First-principles data

r2SCAN predicts that an In atom (with a share of the trapped electrons; neighbours O at 2.12, 2.16 and 2.28 Å; nearest metal Zn at 2.60 Å; 1.79 Å from the defect) at an O vacancy (charge 0; the missing O was bonded to 1 In and 2 Zn; nearest metals Zn at 1.6 Å, In at 1.8 Å, Zn at 2.1 Å, Zn at 3.8 Å and In at 4.0 Å) in low-density amorphous InGaZnO₄ (5.24 g/cm³) (remark: not checked against measurements; a learned potential made the glass; with the core hole its sign may differ) has an In 1s binding energy shift without final-state effects, relative to the In average in the defect-free film of 0.47 eV and an In 1s binding energy shift in the initial-state approximation, relative to the same atom without the defect of 0.39 eV.